Simulation summary

## GaAl (R-3m)
DFT (LDA) results
average DOS within approximately ±0.2 eV of the Fermi level: 0.409 states/eV per atom
Fermi velocity averaged over the Fermi surface: 13.77 10⁵ m/s

## NiCuAl (Pmmm)
DFT-PBEsol results
average DOS within approximately ±0.2 eV of the Fermi level: 0.639 states/eV per atom

## ordered Zr₀.₂₅Ti₀.₇₅N (#166)
DFT-PBEsol results
average DOS within approximately ±0.2 eV of the Fermi level: 0.406 states/eV per atom

## SrGeTeSe6 (P312)
DFT (LDA) results
remark: doubtful
average DOS within approximately ±0.2 eV of the Fermi level: 0.453 states/eV per atom

## LiLu2Pt (Fm-3m), +0.8% uniaxial strain along [001]
DFT (LDA) results
average DOS within approximately ±0.2 eV of the Fermi level: 0.707 states/eV per atom
Fermi velocity averaged over the Fermi surface: 3.144 10⁵ m/s

## Ti₅CN₄ (#166)
DFT (LDA) results
average DOS within approximately ±0.2 eV of the Fermi level: 0.371 states/eV per atom

## HfSiTe (#129)
PBE+D3(BJ) results
average DOS within approximately ±0.2 eV of the Fermi level: 0.173 states/eV per atom

## MoNbSSe₃ (#156)
GFN1-xTB (tight binding) results
average DOS within approximately ±0.2 eV of the Fermi level: 0.825 states/eV per atom

## L10 ZnPt, at p = 12 GPa
DFT-PBE results
average DOS within approximately ±0.2 eV of the Fermi level: 0.209 states/eV per atom
Fermi velocity averaged over the Fermi surface: 11.84 10⁵ m/s

## diamond-cubic Ge (#227)
PW91 results
remark: doubtful
average DOS within approximately ±0.2 eV of the Fermi level: 0.028 states/eV per atom

## Pt2Si (Fm-3m)
DFT (LDA) results
average DOS within approximately ±0.2 eV of the Fermi level: 0.580 states/eV per atom
Fermi velocity averaged over the Fermi surface: 5.062 10⁵ m/s

## MoZrTi₂C₄ (#10)
LAK results
average DOS within approximately ±0.2 eV of the Fermi level: 0.360 states/eV per atom

## TaHfS₂Te₂, nanosheet
DFT-r2SCAN results
average DOS within approximately ±0.2 eV of the Fermi level: 0.485 states/eV per atom

## Rh₃Mo (#194), with the lattice vectors of MoCo₃
DFT-PBE results
remark: doubtful
average DOS within approximately ±0.2 eV of the Fermi level: 0.621 states/eV per atom

## TaBaO₃ (#221), biaxially strained by +2% in the (111) plane, cell otherwise fixed
r2SCAN+rVV10 results
average DOS within approximately ±0.2 eV of the Fermi level: 0.244 states/eV per atom
elastic strain energy: 13.92 meV/atom
mean in-plane stress σ∥ (positive = tensile): 8.255 GPa

## AlRhCu (#47)
DFT-PBEsol results
average DOS within approximately ±0.2 eV of the Fermi level: 0.382 states/eV per atom
Fermi velocity averaged over the Fermi surface: 7.066 10⁵ m/s
G_VRH: 53.25 GPa
E_VRH: 141.7 GPa
Poisson's ratio (Voigt–Reuss–Hill average): 0.330
isotropic aggregate VP: 5.555 km s⁻¹

## SiC (#187)
r2SCAN+D3(BJ) results
average DOS within approximately ±0.2 eV of the Fermi level: 0.257 states/eV per atom
Fermi velocity averaged over the Fermi surface: 11.44 10⁵ m/s
energy difference ΔE with respect to the Imm2 phase: 692.7 meV/atom

## In3NPAs (P3m1)
DFT (LDA) results
average DOS within approximately ±0.2 eV of the Fermi level: 0.121 states/eV per atom

## hcp Cu, -2% (0001) biaxial strain
DFT-PBEsol results
average DOS within approximately ±0.2 eV of the Fermi level: 0.319 states/eV per atom
Fermi velocity averaged over the Fermi surface: 10.21 10⁵ m/s
elastic strain energy: 10.96 meV/atom
mean in-plane stress σ∥ (positive = tensile): -7.839 GPa

## BiSbN₂Cl₂ (#65)
RPBE results
remark: doubtful
average DOS within approximately ±0.2 eV of the Fermi level: 0.293 states/eV per atom

## SrInTiO4 (I4mm), at 5 GPa
DFT-PBEsol results
average DOS within approximately ±0.2 eV of the Fermi level: 0.273 states/eV per atom

## VTiSi₄ (#38), -2.4% (010) biaxial strain
DFT-r2SCAN results
remark: doubtful: the k-mesh, or the interpolation on it, may be too coarse
average DOS within approximately ±0.2 eV of the Fermi level: 0.453 states/eV per atom

## FeNiB2 (Amm2), -1.5% biaxial strain in the (001) plane
PW91 results
average DOS within approximately ±0.2 eV of the Fermi level: 0.425 states/eV per atom
Fermi velocity averaged over the Fermi surface: 3.220 10⁵ m/s
spin polarisation of the electronic states near the Fermi level: 7.02 %
maximum atom-resolved spin moment: 0.979 μB

## Ni3Zn3GaSb (Amm2), at 8 GPa
DFT (LDA) results
average DOS within approximately ±0.2 eV of the Fermi level: 0.373 states/eV per atom